Formula	Space group	Case	Functional	Longitudinal elastic modulus (AMSET input) [GPa]
Pt4Ge3SiTe4	R3	temperature: 300, bands: hse06, carriers: holes, doping: 19	strained cells' stresses (r²SCAN+rVV10)	233
Ba2MgSb3Y	P63/mmc, hexagonal	temperature: 600, bands: hse06, carriers: electrons, doping: 19	strained cells' stresses (r²SCAN)	64
ScSe2Te2Y	C2/c, monoclinic	temperature: 600, bands: hse06, carriers: electrons, doping: 19	strained cells' stresses (r²SCAN)	70
Ba3MgTe2S3	P-62m	temperature: 600, bands: hse06, carriers: electrons, doping: 19	strained cells' stresses (r²SCAN+rVV10)	51
CdSb2	I4122, tetragonal	temperature: 300, bands: hse06, carriers: holes, doping: 19	strained cells' stresses (r²SCAN+rVV10)	57
mercury sulfide	Pnma, orthorhombic	temperature: 600, carriers: electrons, doping: 19	DFT (r2SCAN)	33
MgHg3As16	P-1	-	strained cells' stresses (r²SCAN)	63
palladium disulfide	P21/c, monoclinic	temperature: 600, bands: hse06, carriers: electrons, doping: 19	strained cells' stresses (r²SCAN+rVV10)	82
rock-salt ScN	Fm-3m	temperature: 300, bands: hse06, carriers: holes, doping: 19	strained cells' stresses (r²SCAN)	438
Pb4Se5Sr	P4/mmm, tetragonal	-	strained cells' stresses (r²SCAN+rVV10)	92
Bi2SnTe4	R-3m	temperature: 600, bands: hse06, carriers: holes, doping: 19	strained cells' stresses (r²SCAN+rVV10)	53
CdSb2Zn	Pca21, orthorhombic	temperature: 600, bands: hse06, carriers: electrons, doping: 19	strained cells' stresses (r²SCAN+rVV10)	90
CsPbSb	P3m1, trigonal	temperature: 600, bands: hse06, carriers: holes, doping: 19	strained cells' stresses (r²SCAN)	33
Hg2MoS2Se6W3	P-3m1, trigonal	temperature: 600, bands: hse06, carriers: electrons, doping: 19	strained cells' stresses (r²SCAN+rVV10)	82
GeO4Si	P2/c, monoclinic	temperature: 300, bands: hse06, carriers: electrons, doping: 19	strained cells' stresses (r²SCAN)	542
BiS4Tl	Ibca, orthorhombic	temperature: 900, bands: hse06, carriers: electrons, doping: 19	strained cells' stresses (r²SCAN+rVV10)	63
Cu2Te4TiZn	P-42m, tetragonal	temperature: 600, bands: hse06, carriers: holes, doping: 19	strained cells' stresses (r²SCAN)	58
Al2GeIn2Te4	C2, monoclinic	temperature: 600, bands: hse06, carriers: electrons, doping: 19	strained cells' stresses (r²SCAN+rVV10)	62
SSe8	C2, monoclinic	-	strained cells' stresses (r²SCAN)	23
Ga3InN4	Cm, monoclinic	-	strained cells' stresses (r²SCAN)	300
InKSb4	Fdd2, orthorhombic	temperature: 300, bands: hse06, carriers: electrons, doping: 19	strained cells' stresses (r²SCAN)	44